Computed values

| Crystal | Space group | Method | Density [g/cm³] | Energy above competing phases [meV/atom] |
|---|---|---|---|---|
| F3 Ni1 | P312 | r2SCAN+U | 4.65 | 21 |